1. HfSn2F8 [C2/m], free-standing 2D crystal, 1 ML: rVV10 (remark: doubtful) hole mass (harmonic mean over directions) 1.795 m_e
2. antifluorite beryllium carbide: r2SCAN+D3(BJ) hole mass (harmonic mean over directions) 0.292 m_e